Calculated properties

compound; case; functional; remark; result
tetragonal P42/nmc HfO2 with Y substituting 12.5% of the cation sites and charge-compensating vacancies on 3.12% of the O sites; ε_xx = ε_yy = +2% referred to the polar phase's (111) plane, this phase's own lowest-energy orientation, one SQS realization, Hf28Y4O62; GGA-PBEsol; "the same calculation in r2SCAN+rVV10 missed its lab check; the tetragonal cell is distorted, and is tetragonal only on average"; "mean static permittivity (at fixed strain) 37.9; static permittivity normal to the film (at fixed strain, with its fourfold axis at about 55° to the film's normal) 28.9; lowest principal static permittivity (at fixed strain) 26.9; middle principal static permittivity (at fixed strain) 34.2; highest principal static permittivity (at fixed strain) 52.6"
orthorhombic Pca2_1 ZrO2 doped with Sn on 3.12% of the cation sites, with uncompensated vacancies on 3.12% of the O sites; unstressed, disorder represented by a single Zr31SnO62 quasirandom cell; LDA; not checked against measurements; "mean static permittivity (at fixed strain) 26.5; mean optical permittivity 5.97; static permittivity along the long axis a (at fixed strain) 23.0; static permittivity along b (at fixed strain) 28.3; static permittivity along the polar axis c (at fixed strain) 28.1"
monoclinic ZrO2 (P21/c) with 6.25% of its metal sites occupied by Ge and 1.56% of its O sites empty, the vacancies being uncompensated; unstressed, disorder represented by a single Zr30Ge2O63 quasirandom cell; LDA; not checked against measurements; "mean static permittivity (at fixed strain) 19.4; mean optical permittivity 5.34; lowest principal static permittivity (at fixed strain) 16.4; middle principal static permittivity (at fixed strain) 19.9; highest principal static permittivity (at fixed strain) 21.9"
polar orthorhombic (Pca21) HfO2 with Al on 12.5% of the cation sites and F on 6.25% of the anion sites; unstressed, disorder represented by a single Hf28Al4O60F4 quasirandom cell; GGA-PBEsol; a more distorted form of the stress-free polar phase is lower; "mean static permittivity (at fixed strain) 22.5; static permittivity along the long axis a (at fixed strain) 19.0; static permittivity along b (at fixed strain) 22.6; static permittivity along the polar axis c (at fixed strain) 26.0"
polar orthorhombic (Pca21) Hf0.5Zr0.5O2 with Ti on 9.38% of the cation sites; unstressed, disorder represented by a single Zr15Hf14Ti3O64 quasirandom cell; r2SCAN+rVV10; -; "mean static permittivity (at fixed strain) 27.0; static permittivity along the long axis a (at fixed strain) 21.9; static permittivity along b (at fixed strain) 29.0; static permittivity along the polar axis c (at fixed strain) 30.2"
Hf-doped anatase TiO2 (1 Hf replacing Ti per 8 f.u.); coherent (101) film at 0% biaxial strain, one P-42m domain, with a, b, c as in ideal anatase, 0 K, strain held constant; GGA-PBEsol; the same calculation in r2SCAN+rVV10 missed its lab check; "mean static permittivity 65.6; static permittivity normal to the film 77.4; static permittivity along a 85.1; static permittivity along b 85.1; static permittivity along c 26.6"
P42/nmc Hf0.5Zr0.5O2 containing 3.12% uncompensated V_O per O site; ε_xx = ε_yy = -2% referred to the polar phase's (111) plane, this phase's own lowest-energy orientation, one SQS realization, Hf16Zr16O62; GGA-PBEsol; "the same calculation in r2SCAN+rVV10 missed its lab check; the tetragonal cell is distorted, and is tetragonal only on average; linear only in small fields; functionals disagree widely; the atoms moved further after the cell was relaxed, which leaves some stress"; "mean static permittivity (at fixed strain) 39.0; static permittivity normal to the film (at fixed strain, with its fourfold axis at about 55° to the film's normal) 45.0; lowest principal static permittivity (at fixed strain) 18.7; middle principal static permittivity (at fixed strain) 41.4; highest principal static permittivity (at fixed strain) 57.0"
polar orthorhombic (Pca21) ZrO2 with Ce on 9.38% of the cation sites; unstressed, disorder represented by a single Zr29Ce3O64 quasirandom cell; r2SCAN+rVV10; -; "mean static permittivity (at fixed strain) 27.3; static permittivity along the long axis a (at fixed strain) 22.8; static permittivity along b (at fixed strain) 28.5; static permittivity along the polar axis c (at fixed strain) 30.5"
polar orthorhombic (Pca21) ZrO2 with Pr on 6.25% of the cation sites and compensating vacancies on 1.56% of the O sites; stress-free, one quasi-random Zr30Pr2O63 cell; r2SCAN+rVV10; -; "mean static permittivity (at fixed strain) 25.9; static permittivity along the long axis a (at fixed strain) 21.9; static permittivity along b (at fixed strain) 27.0; static permittivity along the polar axis c (at fixed strain) 28.9"
La/F co-substituted tetragonal ZrO2 of space group P42/nmc, with La on 12.5% of cation sites and F on 6.25% of anion sites; unstressed, disorder represented by a single Zr28La4O60F4 quasirandom cell; LDA; "the same calculation in r2SCAN+rVV10 missed its lab check; the tetragonal cell is distorted, and is tetragonal only on average"; "mean static permittivity (at fixed strain) 32.8; lowest principal static permittivity (at fixed strain) 24.1; middle principal static permittivity (at fixed strain) 35.0; highest principal static permittivity (at fixed strain) 39.3"
monoclinic (P21/c) HfO2 with Y on 12.5% of the cation sites and F on 6.25% of the anion sites; stress-free, one quasi-random Hf28Y4O60F4 cell; r2SCAN+rVV10; -; "mean static permittivity (at fixed strain) 16.5; lowest principal static permittivity (at fixed strain) 14.1; middle principal static permittivity (at fixed strain) 17.3; highest principal static permittivity (at fixed strain) 18.1"
polar orthorhombic (Pca21) ZrO2 with Ce on 6.25% of the cation sites; (001) epitaxial film, -2% biaxial strain, alloy modeled by one Zr30Ce2O64 SQS; LDA; not checked against measurements; "mean static permittivity (at fixed strain) 24.8; static permittivity normal to the film (at fixed strain) 27.6; mean optical permittivity 5.66; static permittivity along the long axis a (at fixed strain) 21.0; static permittivity along b (at fixed strain) 25.7; static permittivity along the polar axis c (at fixed strain) 27.6"
scandium and hydrogen co-doped monoclinic HfO2 (P21/c) with cation-site and anion-site dopant fractions of 3.12% and 1.56% respectively; unstressed, disorder represented by a single Hf31ScO63H quasirandom cell; r²SCAN; -; "mean static permittivity (at fixed strain) 17.4; lowest principal static permittivity (at fixed strain) 14.5; middle principal static permittivity (at fixed strain) 18.1; highest principal static permittivity (at fixed strain) 19.7"
tetragonal (P42/nmc) ZrO2 with Te on 6.25% of the cation sites; stress-free, one quasi-random Zr30Te2O64 cell; LDA; the same calculation in r2SCAN+rVV10 missed its lab check; "mean static permittivity (at fixed strain) 46.0; lowest principal static permittivity (at fixed strain) 25.6; middle principal static permittivity (at fixed strain) 54.4; highest principal static permittivity (at fixed strain) 57.9"
LaScO3 in its perovskite form; 0% biaxial strain in the (001) film plane, Pnma symmetry, pseudocubic axes a ≤ b, one domain, cell shape and volume fixed, 0 K; r2SCAN+rVV10 with PBEsol's Born charges and ε∞; not checked against measurements; "mean static permittivity 29.7; static permittivity normal to the film 29.7; static permittivity along a 29.5; static permittivity along b 30.1; static permittivity along c 29.7"
polar o-Hf0.5Zr0.5O2 co-doped on the cation sublattice with Ga (12.5%) and Nb (12.5%); unstressed, disorder represented by a single Hf12Zr12Ga4Nb4O64 quasirandom cell; r²SCAN; the polar phase is strongly distorted; "mean static permittivity (at fixed strain) 35.5; static permittivity along the long axis a (at fixed strain) 19.1; static permittivity along b (at fixed strain) 37.5; static permittivity along the polar axis c (at fixed strain) 49.9"
(In + Sb)-doped rutile TiO2 (8-f.u. cell, Ti sites substituted with 4 In and 4 Sb); lowest arrangement found, stress-free, space group P-421m, the ideal rutile cell's axes a ≤ b, single domain at 0 K and fixed strain; GGA-PBEsol; "the same calculation in r2SCAN+rVV10 missed its lab check; the gap is narrow, which makes responses unsure; undoped rutile TiO2 comes out much too soft"; "mean static permittivity 13.5; static permittivity along a 15.0; static permittivity along b 15.0; static permittivity along c 10.4"
tetragonal HfO2:C (P42/nmc, C at 3.12% of cations); unstressed, disorder represented by a single Hf31CO64 quasirandom cell; LDA; "the same calculation in r2SCAN+rVV10 missed its lab check; the tetragonal cell is distorted, and is tetragonal only on average"; "mean static permittivity (at fixed strain) 27.4; lowest principal static permittivity (at fixed strain) 20.1; middle principal static permittivity (at fixed strain) 29.2; highest principal static permittivity (at fixed strain) 32.8"
monoclinic (P21/c) ZrO2 with Ga on 6.25% of the cation sites and V on 6.25% of the cation sites; stress-free, one quasi-random Zr28Ga2V2O64 cell; r2SCAN+rVV10; -; "mean static permittivity (at fixed strain) 21.9; lowest principal static permittivity (at fixed strain) 16.8; middle principal static permittivity (at fixed strain) 23.7; highest principal static permittivity (at fixed strain) 25.2"
rutile TiO2 with 2 Al_Ti and 1 V_O per 16-f.u. cell; pseudomorphic (110) film on SnO2, lowest-energy arrangement identified, space group P1, parent rutile axes, a ≤ b, single-domain constant-strain response at 0 K; GGA-PBEsol; "the same calculation in r2SCAN+rVV10 missed its lab check; the rutile cell can't hold a distortion that may lower it; for one orientation of the dopants; the cell is polar, so this may be a frozen ferroelectric's response; undoped rutile TiO2 comes out much too soft"; "mean static permittivity 55.0; static permittivity normal to the film 37.4; static permittivity along a 39.1; static permittivity along b 42.3; static permittivity along c 83.5"
monoclinic (P21/c) Hf0.5Zr0.5O2 with Al on 6.25% and Gd on 6.25% of cation sites and compensating vacancies on 3.12% of O sites; unstressed, disorder represented by a single Hf14Zr14Al2Gd2O62 quasirandom cell; GGA-PBEsol; a more distorted form of the stress-free monoclinic phase is lower; "mean static permittivity (at fixed strain) 19.8; lowest principal static permittivity (at fixed strain) 16.9; middle principal static permittivity (at fixed strain) 19.9; highest principal static permittivity (at fixed strain) 22.8"
polar Pca2₁ phase of HfO2 with 3.12 cat.% Ba and compensating vacancies on 1.56% of O sites; unstressed, disorder represented by a single Hf31BaO63 quasirandom cell; r²SCAN; -; "mean static permittivity (at fixed strain) 22.0; static permittivity along the long axis a (at fixed strain) 19.8; static permittivity along b (at fixed strain) 23.3; static permittivity along the polar axis c (at fixed strain) 23.0"
tetragonal HfO2:Ce (P42/nmc, Ce at 6.25% of cations); ε_xx = ε_yy = +2% referred to the polar phase's (001) plane, this phase's own lowest-energy orientation, one SQS realization, Hf30Ce2O64; r2SCAN+rVV10; "this method missed its lab check; the tetragonal cell is distorted, and is tetragonal only on average"; "mean static permittivity (at fixed strain) 17.7; static permittivity normal to the film (at fixed strain, with its fourfold axis in the film's plane) 19.2; lowest principal static permittivity (at fixed strain) 13.9; middle principal static permittivity (at fixed strain) 19.1; highest principal static permittivity (at fixed strain) 20.1"
monoclinic ZrO2, space group P21/c, doped with calcium (3.12% of cation sites) and containing 1.56% compensating oxygen vacancies; ε_xx = ε_yy = -3% referred to the polar phase's (001) plane, this phase's own lowest-energy orientation, one SQS realization, Zr31CaO63; r²SCAN; not checked against measurements; "mean static permittivity (at fixed strain) 18.6; static permittivity normal to the film (at fixed strain, with its long axis along the film's normal and its twofold axis in the film's plane) 16.1; mean optical permittivity 4.82; lowest principal static permittivity (at fixed strain) 15.8; middle principal static permittivity (at fixed strain) 19.6; highest principal static permittivity (at fixed strain) 20.5"